Simulation summary

monoclinic HfO2, Sc_{Hf}–S_{O} pair, lowest formation energy configuration for each q
functional: DD-r2SCAN
remark: not checked against measurements
defect relaxation volume in charge state -1 at EF = E_VBM: 5.0 Å³
charge-state -1 relaxation volume, Fermi level pinned to the conduction band edge: 3.8 Å³
strain derivative of the defect formation energy, dE_f/dε, for biaxial tension in the (001) plane, q = -1, EF at the VBM: -295 meV/%
∂E_form/∂ε for [100] uniaxial loading with free lateral relaxation, tensile strain positive, charge -1, Fermi energy at the VBM: -55 meV/%

one adsorbed Zr atom on an Cu(110) substrate
functional: transition-state theory on r2SCAN+rVV10
remark: this method missed its lab check on barriers; the adatom is metastable, as it's lower once it enters or rearranges the surface
single-path hopping rate in the second most favorable direction at 25 °C: 5.4e-19 s⁻¹
single-path hopping rate in the second most favorable direction at 100 °C: 8.3e-13 s⁻¹
single-path hopping rate in the second most favorable direction at 250 °C: 9.4e-06 s⁻¹
single-path hopping rate in the second most favorable direction at 400 °C: 0.076 s⁻¹

amorphous In-Ga-Zn-O (In:Ga:Zn = 4:1:1), O atom (bonded to 3 In and 1 Zn; to 2 In and 1 Zn without the defect; 3.71 Å from the defect) at an O vacancy with one H 3.6 Å away (charge -1; as H on metal; the missing O was bonded to 2 In, 1 Ga and 1 Zn; the metals nearest to the vacant site are Zn at 1.8 Å, In at 1.8 Å, Zn at 2.5 Å, In at 2.7 Å and In at 3.5 Å)
functional: r2SCAN meta-GGA
remark: not checked against measurements; a learned potential made the glass; it may ionize in a larger cell; metals trap two of the electrons, and in HSE06 such forms are almost never as stable as charge +1; without the cell's charged background, about 0.2 eV higher per unit of positive charge; with the core hole its sign may differ
O 1s binding energy shift without final-state effects, relative to the O average in the defect-free film: -0.33 eV
initial-state oxygen 1s core-electron binding energy minus that of the same atom without the defect: 0.12 eV

amorphous Ga-Zn oxide (Ga:Zn = 1:2), Zn atom (bonded to 4 O; 2.42 Å from the defect) at interstitial H (charge +1; as a hydroxyl; nearest metals Zn at 2.3 Å, Zn at 2.4 Å, Ga at 2.5 Å, Zn at 2.5 Å and Zn at 2.5 Å)
functional: LAK on r2SCAN geometries
remark: such values missed their lab check; a learned potential made the glass
QCC C_Q for Zn-67: -14.5 MHz

antipolar o-ZrO2 (Pbca) with 6.25% of cation sites occupied by Ba and 12.5% by Nb, no applied stress, one SQS realization with cell contents Zr26Nb4Ba2O64
functional: r2SCAN+rVV10
volume/cation: 34.24 Å³

a 6-atom Ni cluster on α-cristobalite SiO2(101) with 2.4 OSiMe3 and 2.4 OH per nm², unreacted with the surface
functional: DFT (PBEsol)
remark: the same calculation in r2SCAN+rVV10 missed its lab check; may include a change of the surface itself; an atom lies within the surface; rests on an intact structure that is metastable against reacting with the surface; the flat form may be barely stable, or a saddle; the flat form isn't level
total energy difference, heaped or upright configuration minus flat-lying configuration: -1.29 eV

homogeneous gas-phase conversion of MoCl5 to Mo(N(CH3)2)Cl4 by ligand exchange with Al(N(CH3)2)3 releasing Al(N(CH3)2)2Cl
functional: transition-state theory with Eckart tunneling on ωB97M-V//ωB97X-D3(BJ)
remark: not checked against measurements; in ωB97M-V at 300 °C it's limited by collisions, so only an upper bound; overstated, as the saddle lies below the reactants
log10 per-collision reaction probability (HPL, 100 °C): 0.0
log10 per-collision reaction probability (HPL, 200 °C): 0.0
log10 per-collision reaction probability (HPL, 300 °C): 0.0
log10 per-collision reaction probability (HPL, 400 °C): 0.0

CH3CH2I* → CH2CH2I* + H* on Mo(110) already carrying 10.7 × 10¹⁴ F adatoms/cm², supercell area of 1.12 nm²
functional: RPBE//rev-vdW-DF2
remark: not checked against measurements; the layer rearranges into a higher form than its reference, and a lower one may exist; an adsorbed state may be short-lived; the layer has a lower arrangement that the search missed
ΔE_rxn (species adsorbed separately): 0.25 eV

a parallel bilayer of MgCl2 in AbC AbC stacking, sites lettered from the bottom, anions in capitals
functional: optB86b-vdW
remark: not checked against measurements
Ev vs. top-surface vacuum level: -8.285 eV
E_CBM w.r.t. the vacuum above the top surface: -2.446 eV

gas-phase formation of MoO2(NH2)2 and HBr from MoO2(NH2)Br and NH3 by protonolysis
functional: ωB97X-D3(BJ)
ΔS_rxn at 298 K and 1 bar: -5.8 J/(mol K)
ΔZPE of reaction: -11.4 kJ mol⁻¹

ZrHfO4 [Pc, monoclinic], H_{i}–Sr_{Hf} pair, ordered alloy, ground-state structure in each charge state
functional: DD-r2SCAN
remark: not checked against measurements
lowest eigenvalue of the elastic dipole tensor in charge state -1, with the Fermi level at the VBM (positive for lattice expansion): 16.8 eV
intermediate principal value of the elastic dipole tensor (positive = expansive) for charge state -1, Fermi level at the VBM: 22.6 eV
maximum principal elastic dipole, charge -1, EF − E_VBM = 0 (positive for expansion): 23.9 eV

reaction of surface-bound Si2H6 with one chlorine adatom to yield SiH3SiH2 and HCl, both adsorbed, on the Si-terminated (210) face of TiSi (b axis shortest, a axis longest)
functional: harmonic transition-state theory on r2SCAN+rVV10//rev-vdW-DF2
remark: the same calculation in rev-vdW-DF2 missed its lab check on barriers; only an estimate, as no saddle converged
log10 of the reverse rate constant in s⁻¹ at 300 °C, per site at unit coverages: 9.8

Co(acac)2 adsorbed on Si-terminated CoSi2(111) precovered with 5.4 Cl per nm², 1.49 nm² cell, acac: acetylacetonate
functional: rev-vdW-DF2
sum of net atomic Bader charges over the adsorbate: -1.03 e
ΔΦ (after minus before adsorption): -1.03 eV
upper end of the adsorbate's harmonic vibrational spectrum: 3104 cm^-1

α-AlF3 (01-12) surface with one additional AlF3 unit on it, ligand transfer F* + Al(NMe2)3 → NMe2* + AlF(NMe2)2, which hands NMe2 to the added Al atom (originally bonded to 5 F), 1.92 nm² supercell
functional: HSE06-D3(BJ)//r2SCAN+rVV10
remark: not checked against measurements
lowest bound-state energy found, referenced to the separated reactants: -2.91 eV

the reaction MoOCl4(g) + 4 SiH2I2(g) → MoSi2(s) + SiCl4(g) + SiI2(g) + H2O(g) + 6 HI(g)
functional: optB88-vdW//rev-vdW-DF2
remark: this method missed its lab check, putting depositions too far uphill
E_elec(products) − E_elec(reactants): 1.86 eV
free energy change of the reaction at 200 °C, 1 bar of each gas: -0.51 eV
free energy change of the reaction at 300 °C, 1 bar of each gas: -0.98 eV
free energy change of the reaction at 400 °C, 1 bar of each gas: -1.44 eV

interstitial Ir in amorphous Si2N2O, q = +2, EF = Eg/2 above the VBM, average of the lowest-energy sites of all cells
functional: r2SCAN+rVV10 on r2SCAN geometries
remark: not checked against measurements; a learned potential made the glass; the guest binds to a flaw of the glass in some cells
dissolution energy relative to bulk Ir: 5.76 eV
solution energy relative to a free Ir atom: -1.82 eV

heavily Sn-doped γ-InSe (R3m), [Sn] = 5.3×10²⁰ cm⁻³ (3.12% of In sites), bulk layered crystal, periodic array of neutral dopants, site beside 3 Se and 1 In (in its layer's upper half, along z), at the undoped r2SCAN+rVV10 lattice, site symmetry m, no spin-orbit coupling
functional: LAK on r2SCAN+rVV10 geometries
remark: not checked against measurements; another form is close in energy, and other methods may prefer it
theoretical majority-spin in-gap impurity band centroid above the valence band edge: 0.78 eV
theoretical bottom of the majority-spin impurity band in the band gap, measured from the valence band maximum: 0.64 eV
theoretical majority-spin in-gap impurity band maximum above the valence band edge: 0.82 eV
electron filling of the in-gap majority-spin dopant band: 100 %
degree of localisation on Sn of the majority-spin impurity band in the gap: 21 %
percentage of the dopant-induced majority-spin band in the gap residing on the atoms next to tin: 49 %

amorphous In-Ga oxide (In:Ga = 2:1), H atom (neighbours Ga at 1.61 Å (which has 3 O), In at 2.09 Å (5 O); nearest O at 2.52 and 2.66 Å) at an O vacancy holding one H (charge +1; as H on metal; the missing O was bonded to 2 In and 1 Ga; nearest metals Ga at 1.9 Å, In at 2.3 Å, In at 2.6 Å, In at 3.2 Å and In at 3.4 Å)
functional: HSE06 on r2SCAN geometries
remark: such values missed their lab check, which had only other elements; a learned potential made the glass
²H quadrupolar coupling constant (C_Q): 0.073 MHz
electric-field-gradient (EFG) asymmetry η: 0.24

diamond cubic Si [Fd-3m, cubic], Pt_{Si}–B_{Si} pair, total magnetization (μB): 1 for q = 0, 0 for q = -1
functional: DD-r2SCAN
remark: such barriers missed their lab check, and real ones can be far lower
electron capture barrier from Marcus theory (initial charge state 0): 0.30 eV
Marcus barrier for hole capture in charge state -1: 1.11 eV

*AlH(CH3)2Cl + *NiCl → *AlH(CH3)Cl + *Ni(CH3)Cl on Al-terminated Ni2Al3(10-11)
functional: r2SCAN+rVV10//rev-vdW-DF2
remark: this method puts whole depositions too far uphill
ΔE_rxn (species adsorbed separately): -0.24 eV

the reaction Ta((CH3)3CN)(N(CH3)2)3(NH3)* → Ta((CH3)3CN)(HN(CH3)2)(N(CH3)2)2(NH2)* on N-terminated ε-TaN(10-11)
functional: harmonic transition-state theory on r2SCAN+rVV10//rev-vdW-DF2
remark: the same calculation in rev-vdW-DF2 missed its lab check on barriers; a pose with a barely broken bond is lower; further bonds break past the saddle
log10 of the forward rate constant in s⁻¹ at 200 °C: 4.3
log10 of the forward rate constant in s⁻¹ at 300 °C: 6.0
log10 of the forward rate constant in s⁻¹ at 400 °C: 7.2

C vacancy near the interface of SiO2 on the polar faces of 4H-SiC (model 3), 0.7 Å from interface 2 toward the 4H-SiC bulk, C face (000-1) of 4H-SiC in contact with SiO2, Si-coordinated site, CN = 4
functional: HISS
remark: one site in one model; a metastable level in HSE06; the same calculation in HSE06 missed its lab check
ε(-1/-2) − E_VBM, 4H-SiC: 3.42 eV

pristine Rh(111), ordered monolayer of the phosphonic acid C8H19O3P (R-PO(OH)2 → RPO3H* + ½ H2, R = octyl), 2-molecule cell, 4.6 molecules/nm²
functional: optB88-vdW on rev-vdW-DF2 geometries
remark: not checked against measurements
ΔE_rxn per molecule (vs uncoated surface + gas, negative if favourable): -2.46 eV

interstitial H at the interfaces of SiO2 on both polar surfaces of Al0.25Ga0.75N, 4.8 Å inside Al0.25Ga0.75N from interface 2, where its N face (000-1) meets SiO2, charge +1 geometry bonded to 1 N, charge -1 geometry bonded to 3 Al
functional: HISS
remark: one site in one model; a metastable level in HSE06; the same calculation in HSE06 missed its lab check
ε(+1/0) − E_VBM, Al0.25Ga0.75N: 4.35 eV
ε(0/-1) − E_VBM, Al0.25Ga0.75N: 2.03 eV